crystal  space group  system  method  result
CuAuO2  I4_122  -  r²SCAN  plasma frequency 2.22 eV; rms Fermi velocity 2.58 ×10⁵ m/s; resistivity times mean free path 27.9 ×10⁻¹⁶ Ω m²; lowest plasma frequency 2.13 eV; highest plasma frequency 2.38 eV; resistivity times mean free path along best axis 25.1 ×10⁻¹⁶ Ω m²
C20H24Cl4N2O4Pd  P-1  -  HSE06  theoretical band gap 2.9 eV
C18H15Br2NO2  Pc  -  r²SCAN+rVV10  electron density of states mass 6.2 m_e; effective density of conduction states at 300 K 3.9e+20 per cm³; distance to the next conduction band 0.00 eV; hole mass 23 m_e; hole density of states mass 11 m_e; effective density of valence states at 300 K 8.8e+20 per cm³
VRu2Ir  P1  -  r²SCAN  colour CIELAB (L*) 85; colour CIELAB (a*) 0.00; colour CIELAB (b*) -2; colour CIELAB (C*) 2
gadolinium iridate  Fd-3m  193Ir Mössbauer spectroscopy  r²SCAN  isomer shift against Ir metal (Ir) -1.13 mm/s
K3Ag3CdBr8  R-3m  -  r²SCAN+rVV10  formation energy -1.1 eV/atom
NaLiPbBr4  Imma  -  r²SCAN+rVV10  electron mass (along b) 0.44 m_e; electron mass (along a) 0.61 m_e; electron mass (along c) 1.1 m_e
BaMg2Au4Al  R-3m  -  r²SCAN  nearest neighbours (Au–Al) 2.68 Å; nearest neighbours (Mg–Au) 2.71 Å; nearest neighbours (Ba–Au) 3.44 Å
HgIn6Te4  P-1  -  r²SCAN+rVV10  resistivity times mean free path along worst axis 34.7 ×10⁻¹⁶ Ω m²
YAcNpO6  P-31c  -  r²SCAN  magnetisation 0.078 T
Ti5Sn3P  P63/mcm  -  r²SCAN  permittivity at 633 nm (ε1) -0.68; permittivity at 633 nm (ε2) 18
Mg2AgGa2Al2  C2/m  -  r²SCAN  mean Bader charge (Mg) 1.52 e; mean Bader charge (Ag) -1.71 e; mean Bader charge (Ga) -1.33 e; mean Bader charge (Al) 0.67 e